First-principles data

Calculations on an adatom of Sn on free-standing monolayer 2H-MoS2 with rev-vdW-DF2 (remark: such values missed their lab check) yield a (2+/+) level relative to the valence band maximum of -0.12 eV, a (2+/+) level's depth below the conduction band minimum of 1.85 eV, an ε(+2/+1) vs. vacuum of -6.28 eV, a (+/0) level relative to the valence band maximum of 0.93 eV, a (+/0) level's depth below the conduction band minimum of 0.79 eV and an ε(+1/0) vs. vacuum of -5.23 eV.

With transition-state theory on ωB97M-V//r2SCAN+rVV10, we obtain for the reaction BCl3 → BCl2* + Cl* (opening one of the surface's Si-O bonds) on dried amorphous SiO2, with strained, exposed Si and 1.4 free OH per nm² (1.45 nm² cell, gas at 10 Pa) (remark: r2SCAN+rVV10 missed its lab check on sticking probabilities; one patch of a glass that a learned potential made; the product can fall back, so it assumes a further step that takes 1 s; the slab has a lower form) a log10(r_net / s⁻¹) per site at 150 °C, competing reactions neglected of 3.6, a log10(r_net / s⁻¹) per site at 250 °C, competing reactions neglected of 3.1, a log10(r_net / s⁻¹) per site at 350 °C, competing reactions neglected of 1.6 and a log10(r_net / s⁻¹) per site at 450 °C, competing reactions neglected of -0.2.

Calculations on CH3OH* dissociation into CH3* and OH* on Rh(111) with r2SCAN+rVV10//rev-vdW-DF2 (remark: not checked against measurements; the slab's lower magnetic state isn't used) yield a reaction energy with each species adsorbed separately of -0.43 eV.

Calculations on an ordered monolayer of the phosphonic acid C4H11O3P (R-PO(OH)2 → RPO3H* + H*, R = butyl, H* on a surface anion) on bare wurtzite ZnO(10-10) with optB88-vdW on rev-vdW-DF2 geometries (remark: this kind of calculation missed its lab check; at one density or more, a proton has passed between the heads, so the equation gives their average form; at one density or more, protons moved, so the layer isn't quite the equation's product) yield a grafting density σ with minimum energy per molecule (σ = 2.39, 2.98 or 3.98) of 2.39 molecules/nm².